First-principles data

| formula | symmetry | system | method | remark | result |
|---|---|---|---|---|---|
| CuAl2 | #140 | solute Os atoms, rich limits set by the pure elements or spontaneous vacancies, ignoring other compounds | optB86b-vdW on r2SCAN geometries | the same calculation in r2SCAN missed its lab check | equilibrium activation energy Q for diffusion via Al vacancies in the Cu-rich limit, measured from its lowest-energy site 2.92 eV; activation energy for Al-vacancy-mediated diffusion at equilibrium under Al-rich conditions, referenced to the most stable site 3.88 eV |
| PtAl2 | #225 | solute Na atoms, rich limits set by the pure elements or spontaneous vacancies, ignoring other compounds | r²SCAN | this method missed its lab check | equilibrium activation energy Q for diffusion via Al vacancies in the Pt-rich limit, measured from its lowest-energy site 1.69 eV; activation energy for Al-vacancy-mediated diffusion at equilibrium under Al-rich conditions, referenced to the most stable site 3.35 eV |
| ScAl | #221 | solute Ni atoms, rich limits set by the pure elements or spontaneous vacancies, ignoring other compounds | PBEsol on r2SCAN geometries | the same calculation in r2SCAN missed its lab check; this route is in doubt | equilibrium activation energy Q for diffusion via Al vacancies in the Sc-rich limit, measured from its lowest-energy site 2.72 eV; activation energy for Al-vacancy-mediated diffusion at equilibrium under Al-rich conditions, referenced to the most stable site 4.53 eV |